Crystal, Space group, System, Functional, Cd-Te bond length (most elongated or least shortened bond) under a compressive strain of 10% [Å], Cd-Te bond length (most elongated or least shortened bond) under a compressive strain of 12% [Å], Cd-Te bond length (most elongated or least shortened bond) under a compressive strain of 14% [Å], Cd-Te bond length (most elongated or least shortened bond) under a compressive strain of 16% [Å], Cd-Te bond length (most elongated or least shortened bond) under a compressive strain of 18% [Å], Cd-Te bond length (most elongated or least shortened bond) under a compressive strain of 20% [Å]
cubic CdTe, #216, "under uniaxial compression along [111], all other stress components relaxed", r2SCAN meta-GGA, 2.827, 2.828, 2.831, 2.835, 2.840, 2.847